Simulation summary

1. bare Pd(111) surface, surface Pd atom (bonded to 9 Pd, and to Si of the adsorbate; 0.1 Å above the adsorbate-free surface's top heavy atom; Pd-Pd 2.73 to 2.80 Å, Pd-adsorbate Si 2.61 Å) beside reacted SiH2Cl2 (split into Cl2Si (on Pd) and 2 × H (on Pd)), at a coverage of 0.95/nm²: r2SCAN on r2SCAN+rVV10 geometries (remark: other products may be lower) Bader charge on Pd in the ground state -0.01 e, Pd Bader charge (core-hole state, incl. hole charge) 0.20 e